Computed values

| compound | case | theory | remark | result |
|---|---|---|---|---|
| adsorbate-free Si(100) with buckled Si-Si dimers in a p(2×2) arrangement | C atom (bonded to 2 H, N and C; one of 2 alike) of intact adsorbed SiH3(NEt2), coverage 0.85 per nm² | HSE06 ΔSCF on r²SCAN+rVV10 geometries | not checked against measurements; at best metastable, as a reacted form is lower | core-level C 1s binding-energy shift (relative to C bonded to 2 H, N and C in gaseous SiH3(NEt2)) -0.41 eV |
| hydroxylated m-HfO2(-111) with terminal and bridging OH coverages of 2.3 and 2.3 nm⁻² | C atom (in C2F3O2; bonded to 3 F and C) of the adsorbed product of the step OH* + CF3COOH → O2CCF3* + H2O, coverage 0.76 per nm² | r²SCAN ΔSCF on r²SCAN+rVV10 geometries | not checked against measurements; the product may have lower forms | ΔBE(C 1s) vs. C bonded to 3 F and C in CF3COOH(g) -1.52 eV; C 1s BE shift due to initial-state effects (ref. C bound to 3 F and C in CF3COOH vapour) -0.36 eV; ΔBE_final-state(C 1s) vs. C bonded to 3 F and C in CF3COOH(g) -1.16 eV |
| pristine monoclinic ZrO2(-111) | C atom (bonded to O and 2 C) of intact adsorbed hexafluoroacetylacetone (enol), coverage 0.75 per nm² | PBEsol ΔSCF on r²SCAN+rVV10 geometries | not checked against measurements; at best metastable, as a reacted form is lower | C 1s binding energy shift relative to C bonded to O and 2 C in gas-phase Hhfac (heavy-atom neighbors at 1.23, 1.43 and 1.54 Å) -2.50 eV |
| Mo(110) slab with a p(2×1) array of O adatoms in threefold-coordinated hollows (½ monolayer) | C atom (bonded to H and 2 C; one of 5 alike) of intact adsorbed benzaldehyde, coverage 0.89 per nm² | RPBE ΔSCF on r²SCAN+rVV10 geometries | not checked against measurements | core-level C 1s binding-energy shift (relative to C bonded to H and 2 C in gaseous benzaldehyde, 1.38 and 1.39 Å from its heavy neighbours, after adding the adsorbate-free surface's work function) -1.82 eV |
| bare Ru(0001) | C atom (in CH3; bonded to 3 H, and to 3 Ru of the surface; one of 2 alike) of reacted GaMe3 (split into CH3Ga (on Ru) and 2 × CH3 (on Ru)), coverage 0.99 per nm² | PBEsol ΔSCF on r²SCAN+rVV10 geometries | not checked against measurements; other products may be lower | C 1s core-level shift relative to C bonded to 3 H and Ga in gas-phase GaMe3, with the work function of the adsorbate-free surface added -0.22 eV |
| OH-terminated 4H-SiC(0001) (one OH per surface Si atom) | C atom (in C3H9Si; bonded to 3 H and Si; one of 3 alike) of the adsorbed product of the step O-H* + SiMe3(NMe2) → O-SiMe3* + HNMe2, coverage 1.02 per nm² | r²SCAN ΔSCF on r²SCAN+rVV10 geometries | not checked against measurements; an idealized termination; the product may have lower forms | EB(C 1s) − EB(C 1s of C bonded to 3 H and one Si in SiMe3(NMe2) gas) -0.78 eV; initial-state contribution to the C 1s core-level shift relative to C bonded to 3 H and Si in gas-phase SiMe3(NMe2) 0.29 eV; core-hole screening contribution to the C 1s BE shift with respect to C bonded to 3 H and one Si in the free Me3SiNMe2 molecule -1.07 eV |
| (101) surface of α-cristobalite SiO2 with a single-silanol density of 4.9 nm⁻² | C atom (in C16H36MgN4; bonded to 2 N and C; one of 2 alike) of reacted bis(N,N'-diisopropylacetamidinato)magnesium (turned into C16H36MgN4 (with H2 from the slab, on O)), coverage 0.61 per nm² | r²SCAN ΔSCF on r²SCAN+rVV10 geometries | not checked against measurements; other products may be lower | core-level C 1s binding-energy shift (relative to C bonded to 2 N and C in gaseous Mg(iPr-amd)2) 1.44 eV; initial-state part of the C 1s shift (relative to C bonded to 2 N and C in gaseous Mg(iPr-amd)2) 1.96 eV; final-state (screening) part of the C 1s shift (relative to C bonded to 2 N and C in gaseous Mg(iPr-amd)2) -0.52 eV |
| uncovered (111) face of CoSi2 with a terminal silicon–cobalt–silicon trilayer | C atom (bonded to 3 H and O) of intact adsorbed MeOH, coverage 0.91 per nm² | RPBE ΔSCF on r²SCAN+rVV10 geometries | not checked against measurements | core-level C 1s binding-energy shift (relative to C bonded to 3 H and O in gaseous MeOH, after adding the adsorbate-free surface's work function) -0.71 eV |